## isolated neutral F–Re atom pair, most stable electronic state found, E = 0 for the dissociated atoms
scalar-relativistic r2SCAN results
remark: not checked against measurements
energy relative to the separated atoms at R = 0.5 Å: 984.0 eV
energy relative to the separated atoms at R = 0.6 Å: 531.6 eV
energy relative to the separated atoms at R = 0.7 Å: 293.0 eV

## IrAl(110)/Pca2_1-Hf$_{0.5}$Zr$_{0.5}$O$_{2}$(001)/IrAl(110) heterostructure under short-circuit boundary conditions, 8-cation-plane slab with ordered cations, IrAl in the CsCl structure epitaxially strained to the slab, atomically abrupt contacts, no domain walls, zero of polarization at cubic fluorite
r2SCAN+rVV10 results
remark: not checked against measurements
electrode ε$_{2}$ (lower principal value, matched to film, tensile +): 1.3 %
first principal strain ε$_{1}$ of the electrode lattice-matched to the film (tension positive): 3.1 %

## GaN, Ti in an interstitial position, charge +3, spin 1/2, about Cs symmetry, nucleus: Ga with 4 N at 1.84 to 2.04 Å and 1 Ti at 2.51 Å, 2.51 Å from the atom with the most spin, mean of 2 alike
r2SCAN on HSE06 geometries results
⁶⁹Ga quadrupole coupling constant: -50.2 MHz
Voronoi atomic spin population ρ: 0.006 electrons

## sublimation 1/2 Hf2(NMe2)8(s) → HfC8H24N4(g), molecular solid crystallizing in C2/c, primitive cell containing 2 formula units
r2SCAN-D4//rev-vdW-DF2 results
remark: the same calculation in rev-vdW-DF2 missed its lab check on differences between like compounds
energy of sublimation in the static-lattice approximation: 97.6 kJ/mol
heat of sublimation at 298 K: 90.8 kJ/mol

## the reaction TaCl5* + H* → TaCl4* + HCl* on N-terminated ε-TaN(10-11)
RPBE//rev-vdW-DF2 results
remark: a much lower path may exist; probably too high; only an estimate, as no saddle converged; a reactant or product has no intact minimum
barrier height from the separately adsorbed reactants: 2.08 eV

## cubic Al$_{2}$Ca (Fd$\bar{3}$m), randomly distributed Al vacancies, 9% of Al sites, equivalent to 5.9 per 100 total lattice sites
GGA-PBEsol results
ρ$_{calc}$: 2.37 g/cm^3
volume change relative to the perfect crystal with the same number of lattice sites (uncertainty at least 0.5 percentage points): -0.3 %

## tetragonal Ta (P4$_{2}$/mnm), $\mathrm{Co_{i}}$ diffusion
r²SCAN results
remark: this method missed its lab check
E$_{saddle}$,max − E$_{sub}$: 2.68 eV

## solid Y(C2H12B2N)3(thf) (C2H12B2N has SMILES [BH3-][N+]([BH3-])(C)C), molecular crystal, space group Pca21, 8 formula units per primitive cell
rev-vdW-DF2 results
average Y–O bond length: 2.447 angstrom
average Y–B bond length: 2.783 angstrom
minimum intermolecular H–H distance: 1.90 angstrom
closest intermolecular C···H contact: 2.72 angstrom
closest intermolecular B···H contact: 2.89 angstrom

## InGaZnO$_{4}$ in the amorphous state, Zn atom (neighbours O at 1.92 and 2.00 Å; H at 1.62 and 1.67 Å; nearest metal Ga at 3.01 Å; 1.62 Å from the defect) at an O vacancy holding two H (charge +1; as two H on metals; the missing O was bonded to 1 Ga and 2 Zn; nearest metals Zn at 1.7 Å, Zn at 2.6 Å, Ga at 3.5 Å, Zn at 3.5 Å and Zn at 3.5 Å)
LAK on r2SCAN geometries results
remark: a learned potential made the glass; the isotropic part lacks core polarization; this form is never the stable one in HSE06
⁶⁷Zn isotropic hf coupling: -88.0 MHz
smallest-magnitude ⁶⁷Zn A-tensor principal component: -63.0 MHz
⁶⁷Zn hyperfine principal value (intermediate in magnitude): -93.0 MHz
⁶⁷Zn hyperfine tensor eigenvalue of greatest magnitude: -107 MHz

## P42/nmc tetragonal ZrO$_{2}$, Sr on 3.12% of cation sites, compensating O vacancies on 1.56% of O sites, epitaxial constraint: polar phase (001), biaxial strain -1%, orientation of lowest energy for this phase, 1 SQS, Zr$_{31}$SrO$_{63}$
LDA results
remark: the same calculation in r2SCAN+rVV10 missed its lab check
film energy relative to the polar orthorhombic phase (Pca2_1) film: 4.0 meV per formula unit

## gas-phase dissociative ionization e⁻ + SnMe3(NEt2) → SnMe2(NEt2)⁺ + CH3 + 2 e⁻
PBE0-D3(BJ)//ωB97X-D3(BJ) results
remark: not checked against measurements
0 K thermochemical limit for the reaction: 8.61 eV

## Ti(0001)-supported Ti5 cluster, lowest-energy flat-lying configuration
GGA-PBEsol results
remark: the program warned about an electronic state; the slab's magnetism may be an artefact
shortest intracluster Ti–Ti distance: 2.77 angstrom
nearest-neighbour distance to surface Ti: 2.51 angstrom
μ$_{spin}$(cluster), Hirshfeld: 0.0 μ_B
cluster–support adhesion energy, E$_{adh}$ (gas-phase cluster fixed in the adsorbed geometry as reference, positive for binding): 17.59 eV

## α-cristobalite SiO$_{2}$(101) with an F coverage of 4.9 nm⁻², etch step (*O)2SiF2 + HF(g) + H2O(g) → (*O)SiF3 + *OH + H2O(g) (HF breaking the Si-O back bond, with H2O as the proton's relay; once the site has reacted with 1 HF), A = 1.63 nm² per surface cell
ωB97M-V//r2SCAN+rVV10 with a CCSD(T) cluster correction results
remark: not checked against measurements
total co-adsorption energy of the two molecules in the initial state, negative for binding: -0.78 eV
energy of reaction between the separated reactants and the separated products: -0.19 eV
reaction energy to the adsorbed products, referenced to the separated reactants, excluding desorption: -0.64 eV

## amorphous In-Ga-Zn-O (In:Ga:Zn = 4:1:1), In atom (neighbours O at 2.07, 2.08, 2.15 and 2.18 Å; nearest metal In at 3.16 Å; 1.89 Å from the defect) with the most spin in its sphere at an O vacancy holding one H (charge 0; as H on metal; the missing O was bonded to 3 In and 1 Ga; nearest metals In at 1.8 Å, In at 1.9 Å, In at 2.5 Å, In at 3.3 Å and In at 3.4 Å)
HSE06 on r2SCAN geometries results
remark: not checked against measurements; a learned potential made the glass; it may ionize in a larger cell; this method's Ga and In couplings were 30 to 70% too small in two measured radicals; the isotropic part lacks core polarization; this form is never the stable one in HSE06
¹¹⁵In hyperfine tensor average (A$_{xx}$ + A$_{yy}$ + A$_{zz}$)/3: 1840 MHz
smallest-magnitude principal value of the ¹¹⁵In hyperfine tensor: 1779 MHz
middle eigenvalue of the In-115 hyperfine matrix (ordered by magnitude): 1784 MHz
A$_{max}$(¹¹⁵In) (hyperfine principal value of largest magnitude): 1957 MHz

## an isolated pair of neutral Sb and Ta atoms, lowest electronic state found, relative to the separate atoms
scalar-relativistic ωB97M-V results
remark: not checked against measurements
energy relative to the separated atoms at R = 0.4 Å: 8181.1 eV
energy relative to the separated atoms at R = 0.45 Å: 5637.4 eV
energy relative to the separated atoms at R = 0.5 Å: 4006.9 eV
energy relative to the separated atoms at R = 0.6 Å: 2179.2 eV
energy relative to the separated atoms at R = 0.7 Å: 1246.8 eV
energy relative to the separated atoms at R = 0.8 Å: 733.9 eV

## a-SiO$_{2}$ with OH:Si = 1:6 (Si$_{36}$O$_{75}$H$_{6}$ cell), one triplet O2 molecule, one supercell's bottleneck, ring window of 7 Si + 7 O atoms, centered 2.12 Å from the nearest atom of the guest-free host, minimum contact distance d(O–H) = 2.20 Å
r2SCAN on r2SCAN+rVV10 geometries results
remark: not checked against measurements; the glass is a bond-switching model; the search can miss sites where the gas takes an electron or reacts
energy barrier for permeation from the gas phase to the highest saddle point on the most favourable path through the glass: 1.23 eV
diffusion barrier (highest point on the lowest-barrier path through the glass, relative to the lowest-energy site): 1.29 eV

## 2-atom iridium nucleus on the clean TiC(100) surface, without surface reaction
r2SCAN+rVV10 results
remark: this method missed its lab check
energy of the heaped or upright form less the flat-lying form: 2.71 eV

## Pt (Fm-3m), Pd on Pt's site at the coherent twin boundary on (111)
PBEsol on r2SCAN geometries results
remark: not checked against measurements
segregation energy at the site closest to the fault plane (negative = bound): -0.001 eV
segregation energy at the lowest-energy site near the fault (negative = bound): -0.009 eV

## cubic AlIr (Pm$\bar{3}$m), freestanding NW (wire axis ∥ [110], D = 1.53 nm), periodic Al$_{29}$Ir$_{29}$ cell of 58 atoms, current parallel to the wire, at 300 K
RPBE on rescaled r2SCAN geometries results
remark: not checked against measurements; functionals differ widely on its moments; its moments gain little, and may vanish with more k-points; the k-mesh may miscount a channel
conductance in the ballistic limit: 11.6 G₀
ballistic electrical conductance divided by cross-section area: 0.477 ×10¹⁵ S/m²
ratio of ballistic conductance per cross-sectional area to that of the bulk: 1.49
σ/σ$_{bulk}$ in the constant relaxation time approximation with τ = τ$_{bulk}$: 0.546

## amorphous In-Ga-Zn oxide (In:Ga:Zn = 1:3:6), Zn atom (bonded to 4 O; 3.79 Å from the defect) at an O vacancy (charge 0; the missing O was bonded to 1 Ga and 3 Zn; nearest metals Zn at 1.4 Å, Zn at 1.6 Å, Zn at 2.0 Å, Ga at 2.5 Å and Zn at 2.9 Å)
r²SCAN results
remark: not checked against measurements; a learned potential made the glass; with the core hole its sign may differ
initial-state Zn 1s core-level binding energy shift relative to the Zn average in the defect-free film: 0.14 eV
ΔE$_{B}$(Zn 1s, initial state) with respect to the same site in the defect-free cell: -0.02 eV

## aq. HO$_{2}$⁻ oxidation of Si(GeH$_{3}$)(OH)$_{2}$-GeH$_{3}$ (Si-Ge bond, cluster model for SiGe), multistep oxidation in 1 M etchant with 3 extra explicit solvent waters
ωB97M-V/C-PCM//B3LYP-D4 results
remark: this method missed its lab check; the change with temperature is unreliable; ωB97M-V's barriers for Ge and SiGe are far above those from measured etch rates
decadic logarithm of the Eyring–Polanyi rate per bond in s⁻¹ at 80 °C with etchant at 1 mol dm⁻³: 7.2

## gas-phase reaction GaMe2(GeH3) → GaMe2 + GeH3
a collision-limit estimate on ωB97M-V//PBE0-D3(BJ) results
remark: not checked against measurements
log10 of an upper bound on the high-pressure rate constant in s⁻¹ at 200 °C: -13.6
log10 of an upper bound on the high-pressure rate constant in s⁻¹ at 300 °C: -8.3
log10 of an upper bound on the high-pressure rate constant in s⁻¹ at 400 °C: -4.6

## cubic Al$_{3}$Sc (Pm$\bar{3}$m), L1_2 phase, under uniaxial tensile stress along [100]
r²SCAN results
remark: past the first instability in r2SCAN
lateral strain ε$_{lat}$ normal to the plane containing the load axis and [010] at 15% longitudinal tensile strain: -2.0 %
lateral strain ε$_{lat}$ normal to the plane containing the load axis and [010] at 17.5% longitudinal tensile strain: -2.4 %
lateral strain ε$_{lat}$ normal to the plane containing the load axis and [010] at 20% longitudinal tensile strain: -2.6 %
lateral strain ε$_{lat}$ normal to the plane containing the load axis and [010] at 22.5% longitudinal tensile strain: -2.7 %
lateral strain ε$_{lat}$ normal to the plane containing the load axis and [010] at 25% longitudinal tensile strain: -2.9 %
lateral strain ε$_{lat}$ normal to the plane containing the load axis and [010] at 27.5% longitudinal tensile strain: -3.2 %

## tetragonal GeLaPt (I4$_{1}$md), after r2SCAN structural relaxation
r2SCAN+SOC results
ρλ along the a axis at constant λ: 21.0 ×10⁻¹⁶ Ω m²
resistivity–mean free path product for transport along c, constant-λ approximation: 26.2 ×10⁻¹⁶ Ω m²
product of bulk resistivity and electron mean free path ρ$_{0λ}$ (constant λ, conductivity averaged over directions): 22.5 ×10⁻¹⁶ Ω m²